Calculated properties

single adatom of Cu on Al(111) with one quarter of its top-layer sites taken by Sn
functional: r2SCAN+rVV10
remark: the adatom is metastable, as it's lower once it enters or rearranges the surface; the added element's arrangement is assumed
closest Al separation at the energetically most favourable adsorption site: 2.38 Å
adatom height at the lowest-energy site, relative to the outermost atom of the clean surface: 0.62 Å
abs(m$_s$) of the adatom from Hirshfeld partitioning, lowest-energy adsorption site: 0.00 μB